DFT results

## Rh(Me-amd)(CO) adsorbed on Si-terminated MnP-type RhSi(011) (axes b < a < c) precovered with 15.2 Si per nm², 1.58 nm² cell, Me-amd: N,N'-dimethylacetamidinate
rev-vdW-DF2 results
remark: the surface itself rearranges; an adsorbed state may be short-lived
net atoms-in-molecules (AIM) charge of the adsorbate: -1.19 e
ΔΦ (after minus before adsorption): -0.73 eV
harmonic ν_max of the adsorbate: 3069 1/cm

## F2/α-cristobalite SiO2(101) with 4.9 F nm⁻², associative (non-dissociative) adsorption at 0.61 nm⁻²
r2SCAN+rVV10 results
net QTAIM charge of the adsorbate: -0.01 e
adsorption-induced vacuum level shift: -0.02 eV

## H2O on the Ru(0001) surface at a p-cymene precoverage of 0.6 molecules nm⁻², 1.59 nm² cell, cymene: p-cymene
rev-vdW-DF2 results
net atoms-in-molecules (AIM) charge of the adsorbate: 0.00 e
ΔΦ (after minus before adsorption): -0.18 eV
harmonic ν_max of the adsorbate: 3564 1/cm

## [CH3][N]1[Si]2[N]([CH3])[C]12[CH3] adsorbed on Ni(111)
rev-vdW-DF2 results
net atoms-in-molecules (AIM) charge of the adsorbate: 0.74 e
work function change upon adsorption at one adsorbate per 0.85 nm²: -2.34 eV
harmonic ν_max of the adsorbate: 3053 1/cm

## CH4 adsorbed on the bare a-Al2O3 surface (a = amorphous), associative (non-dissociative) adsorption at 0.90 nm⁻²
r2SCAN+rVV10 results
remark: one small patch, and a learned potential made the glass
net QTAIM charge of the adsorbate: 0.00 e
adsorption-induced vacuum level shift: -0.42 eV

## SiF4 adsorbed on the Ru/Si-terminated (110) facet of RuSi with CsCl-type structure at an F precoverage of 12.3 per nm², supercell area of 0.97 nm²
rev-vdW-DF2 results
remark: the surface itself rearranges; the layer rearranges into a lower form than its reference; an adsorbed state may be short-lived; the layer has a lower arrangement that the search missed; may include a further rebuilding of the surface
net atoms-in-molecules (AIM) charge of the adsorbate: 0.00 e
ΔΦ (after minus before adsorption): -0.23 eV
harmonic ν_max of the adsorbate: 1004 1/cm

## CH3C(CH2)CH3 adsorbed on Al-terminated θ-CuAl2(001) precovered with 2.7 (Cp) per nm², supercell area of 1.83 nm²
rev-vdW-DF2 results
net atoms-in-molecules (AIM) charge of the adsorbate: -0.01 e
ΔΦ (after minus before adsorption): -0.05 eV
harmonic ν_max of the adsorbate: 3116 1/cm

## SiH3SiH2 adsorbed on the F-precovered (16.9 nm⁻²), Si-terminated (112) surface of tetragonal MoSi2, supercell area of 1.24 nm²
rev-vdW-DF2 results
remark: the surface itself rearranges; the layer rearranges into a higher form than its reference, and a lower one may exist; the layer has a lower arrangement that the search missed; may include a further rebuilding of the surface
net atoms-in-molecules (AIM) charge of the adsorbate: 0.37 e
ΔΦ (after minus before adsorption): -0.34 eV
harmonic ν_max of the adsorbate: 2194 1/cm

## SiCl4 adsorbate on Si-terminated Mo3Si(110) bearing 16.3 O atoms nm⁻², supercell area of 1.35 nm²
rev-vdW-DF2 results
remark: the surface itself rearranges; the layer rearranges into a lower form than its reference; the search may have missed a lower arrangement of the layer; may include a further rebuilding of the surface
net atoms-in-molecules (AIM) charge of the adsorbate: 0.03 e
ΔΦ (after minus before adsorption): -0.09 eV
harmonic ν_max of the adsorbate: 595 1/cm

## Al(CH3)2 adsorbate on Al-terminated Al3Ta(110) bearing 8.6 Cl atoms nm⁻², supercell area of 1.4 nm²
rev-vdW-DF2 results
remark: the surface itself rearranges; the layer has a lower arrangement that the search missed; may include a further rebuilding of the surface
net atoms-in-molecules (AIM) charge of the adsorbate: 0.85 e
ΔΦ (after minus before adsorption): -0.30 eV
harmonic ν_max of the adsorbate: 3033 1/cm

## CF2 on (2×2)-reconstructed GaAs(100) terminated in As–S bonded pairs, associative (non-dissociative) adsorption at 0.78 nm⁻²
r2SCAN+rVV10 results
remark: at best metastable, as a reacted form is lower in r2SCAN+rVV10; a bond of the surface opens
net QTAIM charge of the adsorbate: -0.74 e
adsorption-induced vacuum level shift: 0.13 eV

## Ru(PF3)4 adsorbed on Al/Ru-terminated RuAl(110)
rev-vdW-DF2 results
remark: some starts fell apart, so it may be short-lived
net atoms-in-molecules (AIM) charge of the adsorbate: -0.93 e
work function change upon adsorption at one adsorbate per 1.77 nm²: 0.56 eV
harmonic ν_max of the adsorbate: 872 1/cm